Calculated properties

BiMgBa₂O₆ (Fm3̄m, no. 225), neutral interstitial H atom (Hᵢ), 30 atoms per supercell, pure elements as reference by PBEsol → defect formation energy -1.95 eV